Calculated properties

[MS1] triclinic CaO5Si2 in P-1, vanadium substitutional on silicon (site 5 of 5), substitution level 1/8 (remark: doubtful: it includes the strain energy of another functional's geometry): energy of substitution = 1.7 eV
[HSE06 hybrid DFT] triclinic ordered TaW2.5Mo0.5N4 in P1, point defect C_N (site 8 of 8), substitution level 1/16 (remark: doubtful: the cell isn't fully relaxed): energy of substitution = -0.6 eV
[GGA-PBEsol] AgF12Nb2, point defect Br_F (site 3 of 6) in a sheet, substitution level 1/24: energy of substitution = 1.3 eV
[HSE06 hybrid DFT] orthorhombic Mg2Te7Zn5 in Imm2, point defect Cu_Zn (site 2 of 3), substitution level 1/10 (remark: doubtful: it includes the strain energy of another functional's geometry): energy of substitution = 1.6 eV
[r2SCAN meta-GGA] Fr2Pd3Te4 in Fmmm, Sr substituting for Fr, 1 in 8: energy of substitution = 0.3 eV
[SevenNet-l3i5 (machine-learned potential)] Sc3NO3 in P21/m, H substituting for O (site 3 of 3), 1 in 12: energy of substitution = 4.7 eV
[rVV10] trigonal Bi3S2Te in P-3m1, point defect Se_S (6-fold site), substitution level 1/12: energy of substitution = 0.3 eV
[rVV10] trigonal ordered MoVS0.5Te3.5 in P3m1, point defect Fe_V (6-fold site), substitution level 1/6 (remark: doubtful): energy of substitution = 0.5 eV
[r2SCAN meta-GGA] monoclinic CdMg2Se3 in Cc, point defect As_Se (site 2 of 3), substitution level 1/18: energy of substitution = 2.9 eV
[GGA-PBEsol] diamond cubic Sn, point defect Ru_Sn, substitution level 1/32: energy of substitution = 2.1 eV
[PET-OMat-S (machine-learned potential)] chalcopyrite AgAlS2 in I-42d, V substituting for Al, 1 in 8: energy of substitution = 1.4 eV
[HSE06 hybrid DFT] tetragonal Pd7W in I4/mmm, point defect Au_Pd (next to 8 Pd and 4 W), substitution level 1/28 (remark: doubtful: it includes the strain energy of another functional's geometry): energy of substitution = 0.9 eV
[HSE06 hybrid DFT] CuF3, point defect O_F in a sheet, substitution level 1/24: energy of substitution = 2.8 eV
[GGA-PBEsol] tetragonal CoNi2Pt2 in I4mm, point defect Ag_Pt (next to 4 Co, 4 Ni and 4 Pt), substitution level 1/10: energy of substitution = 1.0 eV
[r2SCAN+D3(BJ)] orthorhombic InMg2N4Sb in Pmn21, point defect Bi_Sb, substitution level 1/4: energy of substitution = 2.0 eV
[GGA-PBEsol] wadsleyite (Mg2SiO4) in Imma, Bi substituting for Si, 1 in 4: energy of substitution = 7.0 eV
[HSE06 hybrid DFT] wurtzite GaAs in P63mc, Rh substituting for Ga, 1 in 24: energy of substitution = 1.7 eV
[MACE-MPA-0 (machine-learned potential)] hexagonal InO3Y in P63cm, point defect La_Y (site 2 of 2), substitution level 1/6: energy of substitution = 0.2 eV
[GGA-PBEsol] tetragonal ordered CuGa0.5Al0.5Se2 in I-42m, point defect Sn_Al, substitution level 1/5: energy of substitution = 1.8 eV
[r2SCAN meta-GGA] AlB2-type Si2Y, point defect Ag_Y, substitution level 1/8: energy of substitution = 3.8 eV
[MACE-MPA-0 (machine-learned potential)] 2H-Se2Ta, point defect N_Se, substitution level 1/16 (remark: doubtful: it includes the strain energy of another functional's geometry): energy of substitution = 0.6 eV
[GGA-PBEsol] L12-ordered Au3Cu, point defect Sb_Au, substitution level 1/24: energy of substitution = 0.5 eV
[vdW-DF3-opt2] monoclinic ordered Sn0.375Ge0.0625Si0.5625 in Cm, point defect P_Si (site 8 of 9), substitution level 1/27 (remark: doubtful: it includes the strain energy of another functional's geometry): energy of substitution = 0.4 eV
[PET-MAD-S 1.6 (machine-learned potential)] Hg3Zn5S6Se2 in P3m1, Au substituting for Hg (site 3 of 3), 1 in 9: energy of substitution = 0.8 eV
[MACE-MPA-0 (machine-learned potential)] tetragonal Ga4LaY3 in P4/mmm, point defect Al_Ga, substitution level 1/16: energy of substitution = 0.4 eV
[r2SCAN+D3(BJ)] trigonal Hf2S4Se2Zr in P3m1, point defect I_Se (next to 3 Hf), substitution level 1/8: energy of substitution = 0.6 eV
[DFT-LDA] trigonal ordered Ba0.5Ca0.5ZnGa in P-3m1, point defect Al_Ga, substitution level 1/8 (remark: doubtful: it includes the strain energy of another functional's geometry): energy of substitution = 0.5 eV
[MS1] rhombohedral BaO3Ti in R3m, point defect Pt_Ti, substitution level 1/9 (remark: doubtful: it includes the strain energy of another functional's geometry): energy of substitution = 8.2 eV
[r2SCAN meta-GGA] SnSb2Te4 in R-3m, Pt substituting for Sb, 1 in 8 (remark: doubtful: it includes the strain energy of another functional's geometry): energy of substitution = 0.5 eV
[DFT-LDA] Zr5S2Se8 in P-1, Bi substituting for S, 1 in 4 (remark: doubtful: it includes the strain energy of another functional's geometry): energy of substitution = 2.9 eV
[PET-MAD-S 1.6 (machine-learned potential)] monoclinic ordered Cd0.75Zn0.25S0.5Te0.5 in Pm, point defect P_S (next to 4 Cd), substitution level 1/8: energy of substitution = 1.7 eV
[GGA-PBEsol] Hf5Al11 in P4mm, Sn substituting for Al (site 2 of 7), 1 in 22: energy of substitution = 0.7 eV